First-principles data

compound  symmetry  functional  result
NiRu2Ir9  P4/mmm  r2SCAN  average net Bader charge per Ni atom 0.36 e; average net Bader charge per Ru atom 0.40 e; average net Bader charge per Ir atom -0.13 e
tetragonal K4HgBr6  P4/mnc  r2SCAN+rVV10  average net Bader charge per K atom 0.84 e; average net Bader charge per Hg atom 0.68 e; average net Bader charge per Br atom -0.68 e
orthorhombic Sr2BiS4  Pbam  r2SCAN+rVV10  average net Bader charge per Sr atom 1.53 e; average net Bader charge per Bi atom 1.43 e; average net Bader charge per S atom -1.12 e
orthorhombic La6Cu2Au  Immm  r2SCAN  average net Bader charge per La atom 0.80 e; average net Bader charge per Cu atom -1.35 e; average net Bader charge per Au atom -2.07 e
triclinic BaSrEuBiO6  P-1  r2SCAN  average net Bader charge per Ba atom 1.57 e; average net Bader charge per Sr atom 1.64 e; average net Bader charge per Eu atom 2.06 e; average net Bader charge per Bi atom 2.57 e; average net Bader charge per O atom -1.31 e
rhombohedral Pd12Cu6Ge  R-3  r2SCAN  average net Bader charge per Pd atom -0.17 e; average net Bader charge per Cu atom 0.25 e; average net Bader charge per Ge atom 0.51 e
alpha-Ce2S3  Pnma  r2SCAN  average net Bader charge per Ce atom 1.88 e; average net Bader charge per S atom -1.25 e
monoclinic Y8P4S3  C2/m  r2SCAN  average net Bader charge per Y atom 1.64 e; average net Bader charge per P atom -2.04 e; average net Bader charge per S atom -1.65 e
C5H8N2O5  P-1  r2SCAN+rVV10  average net Bader charge per C atom 1.16 e; average net Bader charge per H atom 0.39 e; average net Bader charge per O atom -1.25 e; average net Bader charge per N atom -1.31 e
rhombohedral Ca3MgPt8  R3m  r2SCAN  average net Bader charge per Ca atom 1.42 e; average net Bader charge per Mg atom 1.61 e; average net Bader charge per Pt atom -0.73 e
monoclinic La8Zn2Sn  C2/m  r2SCAN  average net Bader charge per La atom 0.62 e; average net Bader charge per Zn atom -1.56 e; average net Bader charge per Sn atom -1.81 e
monoclinic Ga5Al7  C2/m  r2SCAN  average net Bader charge per Ga atom -0.49 e; average net Bader charge per Al atom 0.35 e